DFT results

At the PBE level, GaAl2PAs2 (P3m1) (+1.5% uniaxial strain along [0001], other dimensions held) shows an orientationally averaged effective hole mass (harmonic average) of 0.173 m0, a strain energy per atom of 2.168 meV per atom and a σ_uniaxial (tensile > 0) of 2.092 GPa.
According to r2SCAN+D3(BJ), CdHgSTe (P3m1) has a calculated electronic band gap of 0.00 eV.
According to GLLB-SC, SnSiC2 (P3m1) has a calculated minimum vertical band gap of 2.588 eV.
According to Vashishta (force field), 2H-silicon carbide (P6_3mc) (-0.75% isotropic strain within the (0001) plane) has a softest optical mode frequency at q = 0 (negative if unstable) of 259.9 cm-1.
At the PBE level, PbLaNi2S6 (Fm-3m) shows a Poisson's ratio (Voigt–Reuss–Hill average) of 0.429, a longitudinal sound speed in the polycrystalline material of 4.304 km/s, a transverse sound velocity v_t of the polycrystalline aggregate of 1.521 km/s and a Debye temperature Θ_D from the average sound velocity of 192.2 K.
According to PBEsol, TiPtNi2Si8 (Cmmm) has an average volume per atom of 14.5 A^3/atom.
According to PBE, ferroelectric orthorhombic hafnium oxide has a calculated electronic band gap of 4.50 eV. In experiments on HfO2 (phase not stated), the band gap is 5.68 eV.
At the PET-MAD-S 1.6 (machine-learned potential) level, rocksalt vanadium carbide (Fm-3m) (+0.8% isotropic strain within the (001) plane) shows a strain energy per atom of 2.086 meV per atom and an average in-plane stress (tensile positive) of 4.661 GPa.